{"formula": "C", "case": "free-standing 2D crystal", "xc": "DFT (PBEsol)", "remark": "doubtful", "WF [eV]": 4.31}
{"formula": "SnSe", "sg": "Fm-3m", "case": "keeping the GeSe lattice", "xc": "r2SCAN meta-GGA", "isotropic shear modulus μ (Hill approximation) [GPa]": 43.51, "VRH-averaged elastic modulus E [GPa]": 116.2, "C11 [GPa]": 304.1, "C12 [GPa]": 24.01, "C44 [GPa]": 14.35, "polycrystalline Poisson's ratio ν (Hill average)": 0.335, "lab value": "unstrained SnSe (α, Pnma): shear modulus = 16 GPa, Young's modulus = 39 GPa, Poisson's ratio = 0.22"}
{"formula": "IrPtSi2", "sg": "P21/m", "case": "-0.75% biaxial strain in the (100) plane", "xc": "DFT (PBEsol)", "unit-cell parameter a [Å]": 5.446, "lattice constant b [Å]": 3.524, "cell parameter along the c axis [Å]": 5.989, "crystallographic density Dx [g/cm3]": 12.81, "average nearest-neighbor distance ⟨dNN⟩ [Å]": 2.401, "minimum first-shell coordination distance d_min of Ir [Å]": 2.389}
{"formula": "Ir2Cu3Al3", "sg": "P-6m2", "xc": "MACE-MPA-0 (machine-learned potential)", "bulk elastic modulus [GPa]": 155}
{"formula": "GeSi3O8", "sg": "C2", "case": "-1% isotropic strain within the (001) plane", "xc": "HSE06@PBE", "calculated Eg (direct) [eV]": 6.567}
{"formula": "TiMoS4", "sg": "Cmmm", "xc": "PET-OMAD-S (machine-learned potential)", "volume [Å^3/atom]": 18.3}
{"formula": "SnO2", "sg": "P63/mmc", "xc": "DFT (PBEsol)", "formation energy [eV per atom]": -1.24, "lab value": "SnO2 (tetragonal, P42/mnm): formation enthalpy = -580.7 kJ/mol (298 K)"}
{"formula": "MgSiO3", "sg": "C2/m", "case": "uniaxially strained by +2.25% along [010]", "xc": "DFT (PBEsol)", "directional harmonic mean hole mass ⟨1/mh*⟩⁻¹ [m_e]": 2.551, "ΔE vs. the undeformed cell [meV/atom]": 4.598, "uniaxial stress σ (positive in tension) [GPa]": 6.400}
{"formula": "SnZrS3Se", "sg": "P3m1", "xc": "rev-vdW-DF2", "crystallographic density Dx [g/cm3]": 4.569, "average nearest-neighbor distance ⟨dNN⟩ [Å]": 2.602, "unit-cell parameter a [Å]": 3.699, "cell parameter along the c axis [Å]": 11.81, "average Zr-site bond length (6 nearest neighbors) [Å]": 2.629}
{"formula": "BiTlS2", "sg": "R-3m", "case": "uniaxially strained by -1.2% along [11-20]", "xc": "DFT-LDA", "lowest zone-center optical phonon frequency (negative if imaginary) [cm-1]": 51.65}
{"formula": "MoTiN2", "sg": "Cc", "xc": "r2SCAN meta-GGA", "mean density of states in a window of roughly ±0.4 eV centred on EF [states/eV per atom]": 0.388}
{"formula": "VCoSi", "sg": "F-43m", "case": "+3% biaxial strain in the (001) plane, other dimensions held", "xc": "HSEsol", "calculated Eg (direct) [eV]": 1.757}
{"formula": "GeSn2N4", "sg": "Pm", "xc": "PET-OMat-S (machine-learned potential)", "formation energy [eV per atom]": 0.20}
{"formula": "ZrSi3C2Ge2", "sg": "Cmm2", "case": "pressurized to 5 GPa", "xc": "DFT-LDA", "mean density of states in a window of roughly ±0.2 eV centred on EF [states/eV per atom]": 0.251}
{"formula": "HgPd5", "sg": "P3m1", "case": "-0.5% isotropic strain within the (11-20) plane", "xc": "DFT (PBE)", "volume [Å^3/atom]": 16.3}
{"formula": "ZrHf2SiO8", "sg": "Pmm2", "xc": "DFT (PBEsol)", "calculated energy gap [eV]": 1.78}